Simulation summary

Formula & Space group & System & Functional & Remark & Result \\
\hline
rutile germanium(IV) oxide & P42/mnm, no. 136 & complex of a silicon atom occupying a germanium lattice site and an aluminum atom occupying a germanium lattice site, charge -1, atom: Si with 6 O at 1.76 to 1.85 Å, part of the defect & HSE06 ΔSCF on r2SCAN geometries & such values missed their lab check; the frozen core may make Si's shifts 10 to 20% too large & Si 2p core-level shift with respect to Si_Ge in the 0 charge state -0.45 eV \\
HCOOH(ads) → COOH(ads) + H(ads) on acetylacetonate-covered Ru(10-15) (1.8 ligands/nm²) & - & 1.69 nm² cell, acac: acetylacetonate & harmonic transition-state theory on optB88-vdW//rev-vdW-DF2 & the same calculation in rev-vdW-DF2 missed its lab check on clean surfaces' barriers; any barrier to entering the layer is left out; the saddle is mainly another motion than the bond's breaking & log10(reaction probability per collision from the gas) at 300 °C, site blocking by the layer ignored 0.0 \\
distorted form of the adsorbate-free c-TaN(100) surface & - & surface Ta atom (bonded to 5 N, and to Si of the adsorbate; 0.5 Å below the adsorbate-free surface's top heavy atom) beside intact adsorbed SiHCl3, adsorbed at a surface density of 0.65 × 10¹⁴ per cm² & RPBE ΔSCF on r2SCAN+rVV10 geometries & its lab check passed, but had no case like this; the thin slab distorts; the surface is metastable, as it has a lower form; partly dissociated, with a bond stretched by over 18%; the slab is probably too thin, so it may be 0.4 eV off; its calibration, in a metal, may not carry over; at best metastable, as a reacted form is lower & Ta 4f7/2 core-level binding energy (CLBE, Fermi-level reference, aligned to one measured peak) 23.58 eV \\
a regular Si-O bond near the interface of amorphous HfO2 on amorphous SiO2 & - & 1.3 Å into the amorphous SiO2 from interface 1, total charge 0, reaction: among the atoms of Si-O + NH3, a step that breaks Hf-O, Hf-O, Si-O, Si-N and N-H and forms Si-N and O-H & r2SCAN & one path at one site in one model; a more direct path may be much lower; may include a change elsewhere in the stack; only H's modes are counted; not checked against measurements & zero-point energy of the transition state minus that of the reactant state, with hydrogen -0.142 eV; zero-point energy contribution to the forward reaction barrier for deuterium -0.100 eV; ZPVE correction to the reverse reaction barrier with H -0.103 eV; zero-point contribution to the barrier of the back reaction with deuterium -0.073 eV; ZPE correction to the reaction energy (H) -0.039 eV; reaction ZPE change, products minus reactants, with D -0.027 eV \\
migration of Cu atoms through the bulk rhodium lattice & - & - & r2SCAN & this method missed its lab check & energy of Cu in the substitutional position above its ground-state configuration there 0.00 eV; energy of the Cu_Rh–V_Rh pair relative to the most stable Cu state there 1.79 eV \\
the aqueous cleavage of the Mo-O bond of MoO2(OH)-OMoO2OH (a cluster model of MoO3) by water & - & 2 further explicit waters, in pure water, hydrolysis & ωB97M-V/SMD//B3LYP-D4 & this method missed its lab check; the change with temperature is unreliable; the metal has fewer neighbors than in many solids, so may react far more easily than its film; the metal may hold too few waters; ωB97M-V's barriers on metals are below measured ones; forms with a further bridge, which can be much lower, were left out & ΔG‡ at 80 °C (maximum rise in G from the reactants or any prior minimum) 41.9 kJ mol⁻¹; log10 k (Eyring, per bond, k in s⁻¹, 80 °C, pure water) 6.7; ΔG‡ at 160 °C (maximum rise in G from the reactants or any prior minimum) 57.5 kJ mol⁻¹; log10 k (Eyring, per bond, k in s⁻¹, 160 °C, pure water) 6.0 \\
amorphous 2:3:1 indium-gallium-zinc oxide & - & Ga atom (bonded to 4 O at 1.82 to 1.94 Å), melt-quench model no. 6, without defects & LAK on r2SCAN geometries & such values missed their lab check; a learned potential made the glass & gallium-71 quadrupolar coupling C_Q 21.3 MHz \\
H3PO4-induced splitting of SiF3-OSiH3 (SiO2 model cluster) at its Si–O bond under aqueous conditions & - & plus 4 explicit H2O, etchant conc. 1 M, proceeding associatively & ωB97M-V/SMD//B3LYP-D4 & this method missed its lab check & electronic energy of the pre-reaction complex with respect to the separated reactants -39.5 kJ mol⁻¹; TS1 electronic energy relative to the free reactants (Si-O bond forms) -38.2 kJ mol⁻¹; Eel(INT1, adduct) − Eel(separated reactants) -55.2 kJ mol⁻¹; electronic energy of transition state 2, where the silicon–oxygen bond forms, relative to infinitely separated reactants -35.8 kJ mol⁻¹; Eel(INT2, adduct) − Eel(separated reactants) -65.8 kJ mol⁻¹; ΔEel of the H-transfer transition state TS3 vs. separated reactants -52.9 kJ mol⁻¹ \\
bare monoclinic HfO2(001) & - & B atom (in BH4; bonded to 4 H, and to Hf of the surface) of reacted B2H6 (split into BH2 (on Hf and O) and BH4 (on Hf)), coverage 0.95 per nm² & r2SCAN+rVV10 & the surface is metastable, as it has a lower form; other products may be lower & B-H bond length (min) 1.19 angstrom; longest B–H bond length 1.24 angstrom; bond length between adsorbate B and surface Hf 2.32 angstrom; height above the topmost non-hydrogen atom of the adsorbate-free surface 1.0 angstrom \\
orthorhombic Al6Re & Cmcm, no. 63 & 0.2 at.% Al-rich & r2SCAN + dilute-defect thermodynamics & this method missed its lab check on diffusion in compounds; a lower path may exist; may not be converged with the cell's size & effective activation energy for diffusion via Re vacancies along the b axis at 300 °C (formation + migration) 4.24 eV \\
gaseous GeH2Me & - & name: dihydrido(methyl)germanium & binary-encounter-Bethe (BEB) theory on Hartree-Fock orbitals with an ωB97M-V threshold & this method missed its lab check & maximum total ionisation cross section by electron impact 7.53 Å² \\
interstitial oxygen near the interface between amorphous Al2O3 and the underlying amorphous InGa3Zn2O8 & - & 5.8 Å into the amorphous InGa3Zn2O8 from interface 1, bonded to 1 O at charge +2, bonded to 1 Ga + 2 In + 1 Zn at charge -2, Fermi level at the VBM of amorphous InGa3Zn2O8, against O2 molecules & HISS & one site in one model; not checked against measurements & E_form(q = +2) -2.04 eV; E_form(q = +1) -0.76 eV \\
a single F adatom on bare MgO(100) & - & - & transition-state theory on rev-vdW-DF2 with r2SCAN+rVV10's prefactor & the same calculation in r2SCAN+rVV10 missed its lab check on barriers; only a scale, as the barrier is under 3 kT & hopping rate per path in the easiest direction at 25 °C 2.1e+12 s⁻¹; hopping rate per path in the easiest direction at 100 °C 2.4e+12 s⁻¹; hopping rate per path in the easiest direction at 250 °C 2.7e+12 s⁻¹; hopping rate per path in the easiest direction at 400 °C 2.9e+12 s⁻¹ \\
ZnSe & F-43m & cleavage on the (111) plane, cut between atomic planes 2.45 Å apart, with Zn outermost on one side and Se on the other & r2SCAN & may depend on the slab's thickness & energy per unit area to pull the two halves far apart without relaxation 2.640 J m⁻² \\
uncoated RuO2(110) substrate & - & ordered monolayer of the amine C4H11N (R-NH2 → RNH2*, R = butyl), packing density 2.55 molecules/nm², 1 per supercell & rev-vdW-DF2 & this kind of calculation missed its lab check; r2SCAN+rVV10's magnetism here may be an artefact; such tilts were far too large; without spin, though the layer may be magnetic & off-normal tilt of the molecular chains 71 deg \\
cubic Mo3Si (trimolybdenum silicide) & Pm-3n, no. 223 & yttrium diffusion via vacancies, on the Mo sublattice, in a pair with one Mo vacancy & RPBE on r2SCAN geometries & not checked against measurements & binding energy of the solute–vacancy pair (positive values mean binding) 1.75 eV \\
gas-phase abstraction Cu(hfac)(vtms) + H → Cu(Si(CH2)(CH3)2(CHCH2))(hfac) + H2 & - & hfac: hexafluoroacetylacetonate, vtms: vinyltrimethylsilane, SiC5H12 & transition-state theory with Eckart tunneling on ωB97M-V//ωB97X-D3(BJ) & not checked against measurements & log10(k∞/k_coll) at 100 °C -7.1; log10(k∞/k_coll) at 200 °C -6.1; log10(k∞/k_coll) at 300 °C -5.5; log10(k∞/k_coll) at 400 °C -5.0 \\
α-cristobalite SiO2(101) with 4.9 single silanols per nm² & - & band of the Si-O stretch of OH bonded to Si (mixed with the bend of OH bonded to Ge; motion of the slab's own bonds; 4 modes per cell) at the reacting site before the step Ge-O-H* + Hf(NMe2)4 → Ge-O-Hf(NMe2)3* + HNMe2 (earlier: GeCl4 binds at O-H and loses Cl as HCl, then H2O replaces the grafted group's Cl with OH, releasing HCl (three times)), 1.6 nm² cell & rev-vdW-DF2 & not checked against measurements & integrated IR absorption intensity per cell, polarised along the surface normal 250 km/mol \\
the aqueous cleavage of the B-N bond of B(NH2)2-NHB(NH2)2 (a cluster model of boron nitride) by OH⁻ & - & 3 further explicit waters, etchant at 1 mol/L, associative path & ωB97M-V/C-PCM//B3LYP-D4 & this method missed its lab check; the change with temperature is unreliable & log10(k_Eyring/s⁻¹) per bond at 80 °C with 1 mol/L etchant -5.4 \\
c-diindium trioxide & - & complex of a molybdenum atom occupying an indium lattice site and an aluminum atom occupying an indium lattice site, charge +1, spin 1, on the In site with 6 O at a mean 2.18 Å and the In site with 6 O at a mean 2.19 Å, about C1 symmetry, nucleus: In with 6 O at 2.11 to 2.28 Å, 3.37 Å from the atom with the most spin & PBEsol on HSE06 geometries & not a gapped ground state in this method; the isotropic part lacks core polarization & indium-115 isotropic HFC constant 78.0 MHz; anisotropic ¹¹⁵In hyperfine interaction constant b (A∥ = a + 2b) 1.07 MHz \\
aqueous cleavage of the Si-Si bond of SiF3-SiH2PH2 (a cluster model of phosphorus-doped silicon) by F⁻ & - & with 3 extra explicit water molecules and 1 M etchant, via an associative route other than the lowest route identified & ωB97M-V/C-PCM//B3LYP-D4 & this method missed its lab check; rough, as a constrained structure stands in for a saddle & ΔG‡ at 25 °C (maximum rise in G from the reactants or any prior minimum) 68.4 kJ mol⁻¹ \\
rock-salt PbSe & Fm-3m & Ta on Pb's site, in the growth that favours it most, with chemical potentials relative to the elements of -0.4 eV for Ta and 0 eV for Pb & r2SCAN+rVV10 with HSE06 band edges & not checked against measurements & formation energy at the VBM for charge state +3 -0.47 eV; formation energy ΔEf with the Fermi level at the center of the bandgap 0.61 eV \\
cubic C (carbon) & Fd-3m, no. 227 & complex of sulfur at a substitutional site and oxygen at a substitutional site, charge +1, spin 1/2, about Cs symmetry, nucleus: C with 4 C at 1.53 to 1.55 Å, 2.34 Å from the atom with the most spin & r2SCAN on HSE06 geometries & - & integrated spin magnetization in the atom's Voronoi volume 0.021 electrons \\
amorphous indium gallium oxide with an atomic In:Ga ratio of 1:1 & - & O atom (of those within 4 Å) whose 1s level changes most at an O vacancy holding one H (charge -1; with two electrons trapped on metals) & r2SCAN ΔSCF & not checked against measurements; a learned potential made the glass; without the cell's charged background, about 0.2 eV higher per unit of positive charge; some sites may ionize in a larger cell; some sites aren't minima in HSE06; some sites include a lasting rearrangement of the glass; most sites are probably less stable than at charge +1 & site-averaged O 1s CLS (33 sites, site BE minus mean O BE in the defect-free film) -0.36 eV; O 1s core-level binding energy shift relative to the O average in the defect-free film (minimum over 33 sites) -1.33 eV; ΔBE(O 1s) relative to the O mean in the defect-free film (max of 33 sites) 1.25 eV; mean O 1s binding-energy shift of the 10 sites coordinated by 2 In and 1 Ga, referenced to the mean for O in the defect-free film -0.50 eV; mean O 1s core-level binding-energy shift over the 4 sites bonded to 3 In (relative to the O mean in the defect-free film) -0.91 eV; mean O 1s binding-energy shift of the 6 sites coordinated by 3 In and 1 Ga, referenced to the mean for O in the defect-free film -0.33 eV \\
monoclinic zirconium(IV) oxide & P21/c, no. 14 & complex of an yttrium atom occupying a zirconium lattice site and a tantalum atom occupying a zirconium lattice site, charge -1, spin 1/2, about C1 symmetry, nucleus: O with 1 Ta at 2.03 Å and 2 Zr at 2.09 to 2.15 Å, 2.03 Å from the atom with the most spin & PBEsol on HSE06 geometries & - & a_iso(¹⁷O) 3.48 MHz; electron–nuclear dipolar coupling constant T for ¹⁷O (A∥ = A_iso + 2T) -2.00 MHz; ¹⁷O CQ -1.51 MHz; integrated spin magnetization in the atom's Voronoi volume 0.028 electrons \\
vapor-phase exchange reaction of SiH(CH3)2(N(CH3)2) with Al(CH3)3 producing Si(CH3)3(N(CH3)2) and AlH(CH3)2 & - & - & r2SCAN-D4//ωB97X-D3(BJ) & not checked against measurements & H(products) − H(reactants) at 298 K -2.0 kJ mol⁻¹ \\
c-Ge (Fd-3m) at a substitutional O doping level of 6.8×10²⁰ cm⁻³ (atomic fraction 1.56%) & - & periodic array of neutral dopants, at the undoped r2SCAN lattice, site symmetry mm2 & r2SCAN & not checked against measurements; another form is close in energy, and other methods may prefer it & average O nearest-neighbor distance 2.401 angstrom; distance from O to its closest neighboring atom 1.857 angstrom; d_max(O–NN) 2.946 angstrom; O off-centering distance 0.96 angstrom; mean radius R1 of the replaced atom's first coordination shell in the dopant-free host 2.458 angstrom; calculated lattice-strain contribution to the doping-induced band gap change 0.027 eV \\
bare Ta(110) & - & reaction Me* → CH2* + H* (ligand's decomposition on a metal; following CH4 → Me* + H), 1.23 nm² cell & r2SCAN+rVV10 & - & activation barrier 0.30 eV; reverse activation energy 1.08 eV \\
slab of hexagonal wurtzite ZnO(0001) in contact on both sides with the (0001) surface of short-circuited cobalt electrodes & - & 8 cation planes thick, hcp Co strained to fit the film, abrupt single-domain model, at the interface that the polarization points away from & r2SCAN+rVV10 & not checked against measurements; an electrode reconstructed & interplanar distance from the film's interfacial cation layer to the nearest electrode plane 2.60 angstrom; buckling Δz of the first electrode plane 0.10 angstrom; electrode Bader charge (half nearest the interface) 3.45 e/nm²; mean magnetic moment in the electrode's first plane 1.86 μB; average net Bader charge of the outermost O in the film -1.23 e; maximum O–cation rumpling at the film's termination (positive for O outward) 0.72 angstrom \\
h-boron nitride & - & complex of an interstitial hydrogen atom and a silicon atom occupying a boron lattice site, at the measured lattice, charge +1, spin 1/2, about Cs symmetry, nucleus: N with 3 B at 1.45 to 1.46 Å, 2.84 Å from the atom with the most spin & DD-PBE0 on HSE06 geometries & this charge is never the stable one & a_iso(¹⁴N) 17.8 MHz; dipolar hyperfine coupling T of ¹⁴N (A∥ = A_iso + 2T) 5.09 MHz; ¹⁴N nuclear quadrupole coupling constant 0.17 MHz; integrated spin magnetization in the atom's Voronoi volume 0.100 electrons \\
(10-10) face of beta-Si3N4 bearing 4.5 NH2 and 4.5 NH species per square nanometre & - & Zn atom (bonded to 2 C, and to N of the surface) of intact adsorbed ZnEt2, adsorbed at a surface density of 0.76 × 10¹⁴ per cm² & HSE06 ΔSCF on r2SCAN+rVV10 geometries & its lab check passed, but had no case like this; its calibration, in a metal, may not carry over & binding energy Eb of the zinc 2p3/2 level with respect to the vacuum level of the surface without adsorbates (calibrated to one measured line) 1025.65 eV \\
otherwise hydrogen-terminated 4H-SiC(11-20) surface & - & reaction F* + H* → HF(g) (recombinative desorption) at two bonded surface atoms (Si-F and C-H), 1.07 nm² supercell & r2SCAN+rVV10 & its k-points omit Γ, so the gap may be too wide & slab LUMO energy relative to vacuum after the reaction step (any gaseous product removed) -3.04 eV \\